Task: estimate the r2SCAN+rVV10 result for the reaction [C3H7O]* + HfCp(NMe2)3 → NMe2* + [C3H7O]Hf(C5H5)(NMe2)2 (HfCp(NMe2)3 = (cyclopentadienyl)tris(dimethylamido)hafnium) at a full inhibitor layer of isopropanol (bound by iPrOH → C3H7O* + ½ H2; 3.8 per nm²) on clean (0001) surface of ruthenium (1.57 nm² cell) (remark: an unconfirmed saddle).
Answer: net Bader charge of the reacting Ru atom at the TS 0.01 e, net Bader charge of the reacting O atom at the TS -1.24 e, net Bader charge of the reacting Hf atom at the TS 2.44 e and net Bader charge of the reacting N atom at the TS -1.13 e